We ran HSEsol on SrLaZnTaO6 (P2_1, no. 4) and found that its cell volume per atom is 12.5 A^3/atom.
We ran r2SCANh on MgBe10C4N2 (R-3m) and found that its net magnetization is 0.00 Bohr magnetons per atom.
We ran DFT (PBEsol) on RbGaTe2 (I-42d, no. 122) and found that its theoretical smallest direct gap is 1.28 eV.
We ran r2SCAN+rVV10 on Sr2Ru3O8 (C2/m, no. 12) and found that its bulk modulus B is 131 GPa.
When RbAuSe3 (C2/c, no. 15) is calculated with r2SCAN+rVV10, the mass per unit volume is 5.83 g/cm³, the decomposition energy (negative if stable) is 33 meV/atom and the crystal binding energy relative to isolated atoms is 3.07 eV per atom.
When Rb2MgSb4O12 (R-3, no. 148) is calculated with r2SCAN+rVV10, the G-modulus is 50 GPa and the Young's modulus is 128 GPa.
When Al16Ti7MoO40 (Pmm2) is calculated with hybrid DFT (HSE06), the theoretical band gap including spin-orbit coupling is 2.26 eV, the mass per unit volume is 3.83 g/cm³ and the decomposition energy (negative if stable) is 28 meV/atom.
We ran DFT (r2SCAN) on the (011) surface plane of WAlSi (Fdd2, no. 43) and found that its γ_surf is 2.34 J m-2.